M'-yttrium tantalate (space group P2/c) was studied in RPBE, where its orientationally averaged effective hole mass (harmonic average) equals 1.968 m_0.
orthorhombic Pd3Ag3Sn2 (space group Pmm2) was studied in PBEsol, where its heat of formation equals -0.28 eV atom⁻¹.